{"compound": "GaN", "space_group": "P6_3mc", "system": "Ga primary knock-on atom (PKA), wurtzite structure, bonded to 4 N, 192-atom cell at 0 K, kicked about 3° off [000-1], 69° from pointing at a bonded neighbour, on a line that passes 0.2 Å from the N atom 3.2 Å ahead", "method": "r2SCAN molecular dynamics", "peak displacement of the struck atom (35.7 eV recoil) [Å]": 2.51, "peak displacement of the struck atom (42.8 eV recoil) [Å]": 2.65, "peak displacement of the struck atom (46.9 eV recoil) [Å]": 2.73, "peak displacement of the struck atom (51.4 eV recoil) [Å]": 2.92}